In4AuSb5 (Cm)
functional: PET-OMat-S (machine-learned potential)
formation energy from the elements: -0.04 eV per atom

Na2AgAl3O6 (C2/c)
functional: GGA-PBE
remark: doubtful: it includes the strain energy of another functional's geometry
formation energy from the elements: -2.26 eV per atom

BiSb3Te6, sheet, +1% biaxial strain in its plane
functional: HSEsol
calculated smallest direct gap: 1.247 eV

wurtzite ZnO
functional: r²SCAN
calculated smallest direct gap: 1.160 eV
lab value: band gap = 3.2 eV (wurtzite)